We ran r2SCAN+rVV10 on RbPbSnBr₅ (space group #15) and found that its electrons per atom (filled shells, Rb 4p) is 6.0, its band centre from the valence band top (filled shells, Rb 4p) is -9.85 eV, its electrons per atom (filled shells, Pb 6s) is 2.0, its band centre from the valence band top (filled shells, Pb 6s) is -6.86 eV, its electrons per atom (filled shells, Pb 6p) is 1.4 and its electrons per atom (filled shells, Sn 5s) is 1.9. When YPd₂Sb₂ (space group #129) is calculated with DFT (r2SCAN), the states at the Fermi level per eV per atom of its element (Y 4d) is 0.72, the states at the Fermi level per eV per atom of its element (Pd 4d) is 0.35, the states at the Fermi level per eV per atom of its element (Sb 5s) is 0.075 and the states at the Fermi level per eV per atom of its element (Sb 5p) is 0.51. We ran r2SCAN+rVV10 on PtB2S4O16 (space group P-1) and found that its bulk modulus is 28 GPa. We ran DFT (r2SCAN) on Ca₃PtIn₃Ge₂ (space group #189) and found that its shear modulus is 44.8 GPa, its Young's modulus is 110 GPa, its Poisson ratio is 0.23, its density is 6.49 g/cm³, its hydrostatic bulk modulus is 66.5 GPa and its universal anisotropy index is 0.22. When V₄WFe (space group #123) is calculated with DFT (r2SCAN), the wavelength (dip in reflectance) is 450 nm and the reflectance (dip in reflectance) is 55 %. When Y₆RuBi₂ (space group #189) is calculated with r2SCAN+rVV10, the formation energy is -0.66 eV/atom. When Co₃GeN (space group #63) is calculated with DFT (r2SCAN), the mean Bader charge (Co) is 0.44 e, the mean Bader charge (Ge) is -0.07 e and the mean Bader charge (N) is -1.25 e. When Ba2CaPtO6 (space group Fm-3m) is calculated with DFT (r2SCAN), the nearest neighbours (Pt–O) is 1.94 Å, the nearest neighbours (Ca–O) is 2.24 Å and the nearest neighbours (Ba–O) is 2.96 Å.